DFT results

formula, symmetry, case, theory, remark, result
Ti₃B₄ (titanium boride), Immm, "(0 1 1) surface, Ti termination above B", r²SCAN, -, workfunction 2.99 eV
ordered Hf₀.₅Zr₀.₅O₂, Pc, "Sr–Mg complex (SrHf–MgHf), ordered arrangement of the alloy atoms", HSE06, the host may rearrange around Mg_Hf–Sr_Hf(+2); the host may rearrange around Mg_Hf(+1); a lower state of Mg_Hf(+1) may be missing; the host may rearrange around Sr_Hf(+1), binding energy Eb (isolated defects minus complex) for Mg_{Hf}• + Sr_{Hf}• → (Mg_{Hf}-Sr_{Hf})•• 1.13 eV
apatite-type Ba₅V₃O₁₂F, -, "(0001) surface, a half layer of Ba termination above 3 O", r²SCAN, -, filled surface-state level above Ev 0.16 eV; directionally averaged tensile surface stress 0.2 N/m
Zr4GeP, P4/mcc, "(001) surface, ending in 4 Zr over GeP", r²SCAN, -, workfunction 4.14 eV
Ba5Ir2O10, C2221, "(110) surface, ending in half a plane of Ba4O2 over O", r²SCAN, -, atom-projected moment m of the Ir atoms closest to the surface 0.65 μB
La₂MoO₆ (lanthanum molybdenum oxide), I4₁/acd, "interstitial Mo (Moᵢ), under the most favorable growth conditions for the defect", r2SCAN with HSE06 band edges, -, formation energy at the VBM for charge state +6 -10.63 eV; formation energy at the VBM for charge state +5 -8.79 eV; formation energy at the VBM for charge state +4 -6.95 eV; formation energy at the VBM for charge state +3 -4.78 eV; formation energy at the VBM for charge state +1 0.14 eV; formation energy at the VBM for charge state 0 3.11 eV
Cs9GaO4, I4/mcm, "(110) surface, ending in Cs over 4 Cs and, on the other side, ending in 2 Cs over Cs", r2SCAN+rVV10, -, average surface energy of the two slab faces 0.10 J m-2; average tensile surface stress (τ11 + τ22)/2 0.1 N/m
Sc₃S₄ (scandium sulfide), C2/m, dilute C-for-S substitution (CS), r²SCAN, -, ΔH_soln (at solute saturation) 1.02 eV; volume change -5.1 Å³ per solute atom
Ag₂GaBSe₄, I4̄, Si-for-B substitution (SiB), HSE06, -, E(+/0) - E_VBM 1.92 eV; E_CBM - E(+/0) 0.02 eV
Cu₂GaBS₄, I4̄, antisite S on the B sublattice (SB), HSE06, -, E(+/0) - E_VBM 0.37 eV; E_CBM - E(+/0) 2.71 eV; E(0/-) - E_VBM 0.99 eV; E_CBM - E(0/-) 2.09 eV; E(-/2-) - E_VBM 1.63 eV; E_CBM - E(-/2-) 1.45 eV
ZnTe, F-43m, P on Te's site next to P on Te's site, HSE06, -, spin magnetic moment in the +1 charge state 1 μB; spin magnetic moment in the -2 charge state 0 μB
ScGa(BO₃)₂, R3̄, "(011̄2) surface, BO termination above 2 O", r²SCAN, -, vertical relaxation of surface oxygen (negative towards the centre of the slab) -0.18 angstrom; vertical relaxation of surface boron (negative towards the centre of the slab) -0.56 angstrom
CuInHfS4, Imma, Hf vacancy, HSE06, further charges may be stable, E(2+/0) - E_VBM 0.37 eV; E_CBM - E(2+/0) 0.92 eV; E(0/2-) - E_VBM 0.89 eV; E_CBM - E(0/2-) 0.41 eV; E(2-/4-) - E_VBM 0.92 eV; E_CBM - E(2-/4-) 0.37 eV
Ag2HgSiS4, Pmn21, "F on S's site, site 2a at 0 0.39 0.87", r2SCAN with HSE06 band edges, -, E(+/-) - E_VBM 1.03 eV; E_CBM - E(+/-) 0.62 eV
VO₂(R), -, "(1 0 0) surface, O termination above V", r²SCAN, -, directionally averaged tensile surface stress -0.1 N/m
monoclinic HfO₂, P2₁/c, Sc–N complex (ScHf–NO), HSE06, -, binding energy Eb (isolated defects minus complex) for Fermi energy at mid-gap -0.39 eV; binding energy Eb (isolated defects minus complex) for Fermi energy at the conduction band edge -0.39 eV; binding energy Eb (isolated defects minus complex) for neutral pair from neutral constituents 1.66 eV